SiGe (space group P63mc) (-1.5% biaxial strain in the (11-20) plane) was studied in SCAN, where its strain-induced change in total energy equals 5.854 meV per atom and its mean in-plane stress (negative in compression) equals -3.154 GPa.